At the r²SCAN level, MgNb2Se4 (C2/m, #12) shows a volume of 20.9 Å3/atom. According to r²SCAN, Ca2Fe2P2N (C2/m, #12) has a volume of 16.4 Å3/atom. According to r²SCAN, LaAsS3 (P21/m, #11) has a volume of 23.0 Å3/atom. At the r2SCAN+rVV10 level, AgNbS3 (P-1) shows a volume of 19.0 Å3/atom. According to r2SCAN+U, Na2MnPd2O6 (C2/m, #12) has a volume of 12.1 Å3/atom. According to r2SCAN+rVV10, BiIn3Te4 (Immm, #71) has a volume of 31.0 Å3/atom. According to r²SCAN, Ti2W7 (P-3m1, #164) has a volume of 15.8 Å3/atom. According to r²SCAN, Sr2PdAuGa4 (Amm2, #38) has a volume of 22.1 Å3/atom. According to r²SCAN, Fe2Ni5Al (I4/mmm, #139) has a volume of 11.1 Å3/atom. According to r²SCAN, Y2Rh3Ir2B4 (Fmmm, #69) has a volume of 13.6 Å3/atom. According to r2SCAN+rVV10, TaHPo2 (R3m, #160) has a volume of 22.1 Å3/atom. At the r2SCAN+rVV10 level, LaAlTe3 (C2/m, #12) shows a volume of 32.9 Å3/atom. At the r2SCAN+rVV10 level, K3Bi2MnSe6 (C2/m) shows a volume of 28.2 Å3/atom. At the r²SCAN level, Ba2In3Sn (Cm, #8) shows a volume of 33.3 Å3/atom. According to r2SCAN+U, Sr6Mn2RuO12 (C2/m, #12) has a volume of 13.4 Å3/atom. At the r²SCAN level, ZnAs4 (P21/c, #14) shows a volume of 22.0 Å3/atom.